Simulation summary

Formula  Symmetry  System  Theory  Computed widest gap near the Fermi level [eV]  Computed gap between filled and empty levels [eV]
Rb2P3  Fmmm, No. 69  -  v2-sregTM  0.840  0.840
α-SrUO4  -  -  HSE  3.643  3.643
LiNbO2  P63/mmc  Na substituting for Li, 1 in 8  rMS-RPBEl  1.780  1.780
Mg3Cd3S4Te2  Cm, No. 8  neutral Vac_S (site 3 of 4), 36-atom cell  DD-r²SCANH  2.347  2.347